formula	theory	remark	result
Si0.6875Ge0.25Sn0.0625/Si0.875Sn0.125 on Ge(001)	HSE06 + SOC	-	conduction-band offset (Si0.875Sn0.125 minus Si0.6875Ge0.25Sn0.0625) -0.0657 eV; valence-band offset (Si0.6875Ge0.25Sn0.0625 minus Si0.875Sn0.125) 0.0327 eV; computed bandgap of Si0.6875Ge0.25Sn0.0625 0.667 eV
interface of In0.5625Ga0.4375As0.0625P0.9375 with In0.8125Ga0.1875As0.0625P0.9375, (001) orientation, at the in-plane lattice constant of Al0.75Ga0.25As	HSE06 + SOC	-	conduction-band offset (In0.8125Ga0.1875As0.0625P0.9375 minus In0.5625Ga0.4375As0.0625P0.9375) -0.169 eV; valence-band offset (In0.5625Ga0.4375As0.0625P0.9375 minus In0.8125Ga0.1875As0.0625P0.9375) -0.0974 eV; computed bandgap of In0.5625Ga0.4375As0.0625P0.9375 1.76 eV; computed bandgap of In0.8125Ga0.1875As0.0625P0.9375 1.50 eV
interface of Ga0.75In0.25As with GaP0.1875As0.8125, (001) orientation, at the in-plane lattice constant of GaAs	HSE06 + SOC	-	conduction-band offset (GaP0.1875As0.8125 minus Ga0.75In0.25As) 0.339 eV; valence-band offset (Ga0.75In0.25As minus GaP0.1875As0.8125) 0.171 eV; computed bandgap of Ga0.75In0.25As 0.950 eV; computed bandgap of GaP0.1875As0.8125 1.46 eV
Zn0.375Cd0.625Se/Hg0.4375Zn0.5625Se on InP(001)	HSE06 + SOC	-	conduction-band offset (Hg0.4375Zn0.5625Se minus Zn0.375Cd0.625Se) -0.413 eV; valence-band offset (Zn0.375Cd0.625Se minus Hg0.4375Zn0.5625Se) -0.219 eV; computed bandgap of Zn0.375Cd0.625Se 1.62 eV; computed bandgap of Hg0.4375Zn0.5625Se 0.986 eV
In0.5Ga0.5As/In0.0625Al0.1875Ga0.75As0.375Sb0.625 on In0.25Al0.75As(001)	HSE06 + SOC	-	conduction-band offset (In0.0625Al0.1875Ga0.75As0.375Sb0.625 minus In0.5Ga0.5As) 0.676 eV; valence-band offset (In0.5Ga0.5As minus In0.0625Al0.1875Ga0.75As0.375Sb0.625) -0.509 eV; computed bandgap of In0.5Ga0.5As 0.727 eV; computed bandgap of In0.0625Al0.1875Ga0.75As0.375Sb0.625 0.893 eV
interface of Ga0.6875In0.3125Sb with Al0.625In0.375Sb, (001) orientation, at the in-plane lattice constant of InAs0.375Sb0.625	HSE06 + SOC	a layer has next to no gap	conduction-band offset (Al0.625In0.375Sb minus Ga0.6875In0.3125Sb) 0.750 eV; valence-band offset (Ga0.6875In0.3125Sb minus Al0.625In0.375Sb) 0.324 eV; computed bandgap of Ga0.6875In0.3125Sb 0.0412 eV; computed bandgap of Al0.625In0.375Sb 1.12 eV
interface of β-Ga2O3 with β-Al0.75In0.5Ga0.75O3, (010) orientation, at the in-plane lattice constant of β-Ga2O3	a dielectric-dependent hybrid + SOC	-	conduction-band offset (β-Al0.75In0.5Ga0.75O3 minus β-Ga2O3) -0.0275 eV; computed bandgap of β-Ga2O3 5.04 eV; computed bandgap of β-Al0.75In0.5Ga0.75O3 4.96 eV
interface of Ge0.4375Si0.5625 with Sn0.0625Si0.9375, (110) orientation, at the in-plane lattice constant of Sn0.0625Si0.9375	HSE06 + SOC	-	conduction-band offset (Sn0.0625Si0.9375 minus Ge0.4375Si0.5625) -0.182 eV; valence-band offset (Ge0.4375Si0.5625 minus Sn0.0625Si0.9375) 0.200 eV; computed bandgap of Ge0.4375Si0.5625 0.946 eV; computed bandgap of Sn0.0625Si0.9375 0.964 eV
interface of Al0.3125Ga0.6875As0.9375Sb0.0625 with AlSb0.5625As0.4375, (001) orientation, at the in-plane lattice constant of InP	HSE06 + SOC	-	conduction-band offset (AlSb0.5625As0.4375 minus Al0.3125Ga0.6875As0.9375Sb0.0625) 0.414 eV; valence-band offset (Al0.3125Ga0.6875As0.9375Sb0.0625 minus AlSb0.5625As0.4375) 0.0226 eV; computed bandgap of Al0.3125Ga0.6875As0.9375Sb0.0625 1.04 eV; computed bandgap of AlSb0.5625As0.4375 1.48 eV
interface of Zn0.625Cd0.375S0.5625Se0.4375 with In0.125Al0.875As0.6875P0.3125, (110) orientation, at the in-plane lattice constant of Ge	HSE06 + SOC	this method failed a lab check: barrier for electrons	conduction-band offset (In0.125Al0.875As0.6875P0.3125 minus Zn0.625Cd0.375S0.5625Se0.4375) 0.401 eV
interface of β-Ga1.5Al0.5O3 with β-AlGaO3, (010) orientation, at the in-plane lattice constant of β-Ga1.5Al0.5O3	a dielectric-dependent hybrid + SOC	-	conduction-band offset (β-AlGaO3 minus β-Ga1.5Al0.5O3) 0.616 eV; computed bandgap of β-Ga1.5Al0.5O3 5.58 eV; computed bandgap of β-AlGaO3 6.26 eV
β-Al0.75Ga1.25O3/β-Al0.5In0.25Ga1.25O3 on β-Al0.75Ga1.25O3(−201)	a dielectric-dependent hybrid + SOC	-	conduction-band offset (β-Al0.5In0.25Ga1.25O3 minus β-Al0.75Ga1.25O3) -0.396 eV; computed bandgap of β-Al0.75Ga1.25O3 5.95 eV; computed bandgap of β-Al0.5In0.25Ga1.25O3 5.25 eV
interface of barium stannate with BaGe0.5Sn0.5O3, (001) orientation, at the in-plane lattice constant of PbHf0.25Sn0.75O3	a dielectric-dependent hybrid + SOC	this method failed a lab check: barrier for electrons	conduction-band offset (BaGe0.5Sn0.5O3 minus BaSnO3) -1.10 eV
β-Ga2O3/β-In0.25Ga1.75O3 on β-In0.25Ga1.75O3(−201)	a dielectric-dependent hybrid + SOC	-	conduction-band offset (β-In0.25Ga1.75O3 minus β-Ga2O3) 0.0110 eV; computed bandgap of β-Ga2O3 4.80 eV; computed bandgap of β-In0.25Ga1.75O3 4.76 eV
In0.125Al0.75Ga0.125As/In0.125Al0.125Ga0.75As0.0625P0.9375 on GaAs(001)	HSE06 + SOC	-	conduction-band offset (In0.125Al0.125Ga0.75As0.0625P0.9375 minus In0.125Al0.75Ga0.125As) -0.0786 eV; valence-band offset (In0.125Al0.75Ga0.125As minus In0.125Al0.125Ga0.75As0.0625P0.9375) 0.0249 eV; computed bandgap of In0.125Al0.75Ga0.125As 1.87 eV; computed bandgap of In0.125Al0.125Ga0.75As0.0625P0.9375 1.81 eV
GaSb/In0.5Ga0.5As0.9375Sb0.0625 on GaSb(110)	HSE06 + SOC	a layer has next to no gap	conduction-band offset (In0.5Ga0.5As0.9375Sb0.0625 minus GaSb) -1.00 eV; valence-band offset (GaSb minus In0.5Ga0.5As0.9375Sb0.0625) 0.412 eV; computed bandgap of GaSb 0.593 eV; computed bandgap of In0.5Ga0.5As0.9375Sb0.0625 0.00201 eV
In0.1875Al0.125Ga0.6875As/Al0.5Ga0.5As0.8125Sb0.1875 on GaAs(001)	HSE06 + SOC	-	conduction-band offset (Al0.5Ga0.5As0.8125Sb0.1875 minus In0.1875Al0.125Ga0.6875As) 0.350 eV; valence-band offset (In0.1875Al0.125Ga0.6875As minus Al0.5Ga0.5As0.8125Sb0.1875) -0.0210 eV; computed bandgap of In0.1875Al0.125Ga0.6875As 1.23 eV; computed bandgap of Al0.5Ga0.5As0.8125Sb0.1875 1.56 eV
interface of Hg0.5625Zn0.3125Cd0.125S0.125Se0.875 with Hg0.1875Cd0.8125S0.8125Te0.1875, (110) orientation, at the in-plane lattice constant of InP	HSE06 + SOC	-	conduction-band offset (Hg0.1875Cd0.8125S0.8125Te0.1875 minus Hg0.5625Zn0.3125Cd0.125S0.125Se0.875) 0.394 eV; valence-band offset (Hg0.5625Zn0.3125Cd0.125S0.125Se0.875 minus Hg0.1875Cd0.8125S0.8125Te0.1875) 0.246 eV; computed bandgap of Hg0.5625Zn0.3125Cd0.125S0.125Se0.875 0.645 eV; computed bandgap of Hg0.1875Cd0.8125S0.8125Te0.1875 1.29 eV
interface of Ga0.625Al0.375As with gallium arsenide, (001) orientation, at the in-plane lattice constant of GaAs	HSE06 + SOC	-	conduction-band offset (GaAs minus Ga0.625Al0.375As) -0.292 eV; valence-band offset (Ga0.625Al0.375As minus GaAs) -0.216 eV; computed bandgap of Ga0.625Al0.375As 1.81 eV; computed bandgap of GaAs 1.30 eV
interface of Bi0.5Y0.5InO3 with Pb0.5Ba0.5TiO3, (001) orientation, at the in-plane lattice constant of KTaO3	a dielectric-dependent hybrid + SOC	this method failed a lab check: barrier for electrons	conduction-band offset (Pb0.5Ba0.5TiO3 minus Bi0.5Y0.5InO3) -1.50 eV
interface of In0.5Al0.25Ga0.25As0.6875P0.3125 with In0.25Ga0.75As0.1875P0.8125, (001) orientation, at the in-plane lattice constant of In0.25Al0.75As	HSE06 + SOC	-	conduction-band offset (In0.25Ga0.75As0.1875P0.8125 minus In0.5Al0.25Ga0.25As0.6875P0.3125) 0.162 eV; valence-band offset (In0.5Al0.25Ga0.25As0.6875P0.3125 minus In0.25Ga0.75As0.1875P0.8125) -0.0407 eV; computed bandgap of In0.5Al0.25Ga0.25As0.6875P0.3125 1.38 eV; computed bandgap of In0.25Ga0.75As0.1875P0.8125 1.50 eV
interface of germanium with Ge0.15625Si0.84375, (001) orientation, at the in-plane lattice constant of Ge	HSE06 + SOC	-	conduction-band offset (Ge0.15625Si0.84375 minus Ge) -0.645 eV; valence-band offset (Ge minus Ge0.15625Si0.84375) 0.440 eV; computed bandgap of Ge 0.716 eV; computed bandgap of Ge0.15625Si0.84375 0.510 eV
interface of InP0.125As0.875 with In0.9375Ga0.0625As0.25P0.75, (001) orientation, at the in-plane lattice constant of InP	HSE06 + SOC	-	conduction-band offset (In0.9375Ga0.0625As0.25P0.75 minus InP0.125As0.875) 0.293 eV; valence-band offset (InP0.125As0.875 minus In0.9375Ga0.0625As0.25P0.75) 0.372 eV; computed bandgap of InP0.125As0.875 0.447 eV; computed bandgap of In0.9375Ga0.0625As0.25P0.75 1.11 eV
interface of Cd0.125Zn0.875Se with Mg0.0625Zn0.9375Se, (001) orientation, at the in-plane lattice constant of Cd0.125Zn0.875Se	HSE06 + SOC	-	conduction-band offset (Mg0.0625Zn0.9375Se minus Cd0.125Zn0.875Se) 0.132 eV; valence-band offset (Cd0.125Zn0.875Se minus Mg0.0625Zn0.9375Se) 0.0511 eV; computed bandgap of Cd0.125Zn0.875Se 2.14 eV; computed bandgap of Mg0.0625Zn0.9375Se 2.32 eV